First-principles data

Sr3BAsO3 (P6_3/mmc) by r2SCAN => lowest ω_opt(Γ) (< 0 if imaginary) 60.91 cm-1, directionally averaged lattice thermal conductivity κ_L at 300 K 2.898 W/(m K), phonon thermal conductivity perpendicular to the c-axis at 300 K 3.029 W/(m K), c-axis component of the lattice thermal conductivity tensor at 300 K 2.637 W/(m K), directionally averaged lattice thermal conductivity at 300 K without isotope scattering 2.941 W/(m K)
Ru2Al3 (I4/mmm), +1.12% shear strain between [100] and [001] by PBEsol => lowest ω_opt(Γ) (< 0 if imaginary) 144.7 cm-1
WNi6Zn (P4/mmm) by HSE06 => lowest ω_opt(Γ) (< 0 if imaginary) 129.1 cm-1
InAsO4 (I4_1/a), on the lattice of BiAsO4 by PBEsol => lowest ω_opt(Γ) (< 0 if imaginary) -36.15 cm-1
ZrPbO4 (I-4m2) by r2SCAN => lowest ω_opt(Γ) (< 0 if imaginary) 115.2 cm-1, directionally averaged lattice thermal conductivity κ_L at 300 K 8.032 W/(m K), phonon thermal conductivity perpendicular to the c-axis at 300 K 10.29 W/(m K), directionally averaged lattice thermal conductivity at 300 K without isotope scattering 8.063 W/(m K)
Rb5NaC2O6F2 (Pm) by PBEsol => lowest ω_opt(Γ) (< 0 if imaginary) -84.67 cm-1, ⟨ε_∞⟩ 2.355, n_avg (long-wavelength limit, mean over directions) 1.534
Zr3S3Se2Te (P3m1) by HSE06+D3(BJ) => lowest ω_opt(Γ) (< 0 if imaginary) 29.47 cm-1
CdZn2SSe2 (Cm), +3% uniaxial strain along [100], other dimensions held by PBEsol => lowest ω_opt(Γ) (< 0 if imaginary) 54.33 cm-1
ZrPd2Zn3 (P4mm), on the lattice of TiPd2Zn3 by MACE-MPA-0 (machine-learned potential) => lowest ω_opt(Γ) (< 0 if imaginary) 83.60 cm-1
SiC (Imm2) by PET-MAD-S 1.6 (machine-learned potential) => lowest ω_opt(Γ) (< 0 if imaginary) 284.0 cm-1
MgAuZn2 (I4/mmm) by PET-MAD-S 1.6 (machine-learned potential) => lowest ω_opt(Γ) (< 0 if imaginary) 102.6 cm-1
CsKLi2ZrSe4 (P2), -3% uniaxial strain along [100] by PBEsol => lowest ω_opt(Γ) (< 0 if imaginary) 32.11 cm-1, ⟨ε_∞⟩ 4.290, n_avg (long-wavelength limit, mean over directions) 2.071
Ni2CuAl (Pmmm) by PBEsol => lowest ω_opt(Γ) (< 0 if imaginary) 177.2 cm-1, electron-phonon mass enhancement parameter λ 0.130, electronic MFP λ_e (T = 300 K) 22.15 nm
BeAg2GeTe4 (I-42m), on the lattice of BeAg2SnTe4 by PBEsol => lowest ω_opt(Γ) (< 0 if imaginary) 43.10 cm-1
KRhS2 (P-3m1) by PET-OMAD-S (machine-learned potential) => lowest ω_opt(Γ) (< 0 if imaginary) 99.83 cm-1
Sr2EuCaMg2 (I4/mmm) by r2SCAN (remark: not the ground state) => lowest ω_opt(Γ) (< 0 if imaginary) 47.96 cm-1